{"formula": "Nb_Pd in Pd(111) (site depth 4.5 Å)", "xc": "rev-vdW-DF2", "height of Nb above the clean surface's top atoms [Å]": -4.48, "displacement of Nb from the lattice site [Å]": 0.03, "distance from Nb to the nearest Pd [Å]": 2.71, "Bader charge of Nb [e]": 1.50, "largest displacement of a host atom [Å]": 0.03}
{"formula": "Nb in place of one Ru atom 0.7 Å below the Ru(10-10) surface", "xc": "rev-vdW-DF2", "height of Nb above the clean surface's top atoms [Å]": -0.62, "displacement of Nb from the lattice site [Å]": 0.06, "distance from Nb to the nearest Ru [Å]": 2.67, "Bader charge of Nb [e]": 1.11, "largest displacement of a host atom [Å]": 0.09}
{"formula": "Nb substituting for one Ru atom at a depth of 2.1 Å in Al/Ru-terminated RuAl(110)", "xc": "rev-vdW-DF2", "height of Nb above the clean surface's top atoms [Å]": -1.74, "displacement of Nb from the lattice site [Å]": 0.37, "distance from Nb to the nearest Ru [Å]": 2.47, "distance from Nb to the nearest Al [Å]": 2.75, "Bader charge of Nb [e]": 0.72, "largest displacement of a host atom [Å]": 0.50}
{"formula": "Nb in place of one Si atom in the top plane of the Co/Si-terminated CoSi2(110) surface", "xc": "rev-vdW-DF2", "height of Nb above the clean surface's top atoms [Å]": 0.20, "displacement of Nb from the lattice site [Å]": 0.25, "distance from Nb to the nearest Co [Å]": 2.38, "distance from Nb to the nearest Si [Å]": 2.66, "Bader charge of Nb [e]": 1.03, "largest displacement of a host atom [Å]": 0.12}